DFT results

SnGeBi2Te5 (space group No. 160), neutral Ge on the Sn site, 36-atom cell, from the pure elements / LDA (remark: doubtful: it includes the strain energy of another functional's geometry) / defect formation energy 0.47 eV
In4Al12SnSb15 (space group No. 44) / r2SCAN / a 8.809 Å / unit-cell edge length b 8.854 Å / unit-cell edge length c 25.31 Å
Pb4SnS5 (space group No. 12), As atom occupying a S lattice site (next to 5 Pb and 1 Sn), 1 in 15 / PBEsol (remark: doubtful) / substitution energy 1.15 eV
NbSe2 (space group P63/mmc) / r2SCAN+SOC / DOS within ~0.4 eV of E_F 0.607 states/eV per atom
BaCe2ZnS5 (space group No. 140) / PBEsol+SOC (remark: doubtful: the moment doesn't fit the electron count, so bands are partly filled on this k-mesh) / maximum site-projected spin moment 0.880 μ_B / largest orbital moment magnitude on any atom 0.754 μ_B
HfGaAl (space group No. 129), Si atom occupying a Ga lattice site, 1 in 8 / HSE06 / DOS within ~0.4 eV of E_F 0.338 states/eV per atom
AuCu4Sn (space group F-43m), neutral Sn vacancy, 24-atom cell / PBEsol / DOS within ~0.4 eV of E_F 0.360 states/eV per atom
HfSbTe (space group No. 71), (100) slab, 3.8 Å film / r2SCAN+rVV10 (remark: doubtful: it includes the strain energy of another functional's geometry) / specific surface energy 0.98 J/m²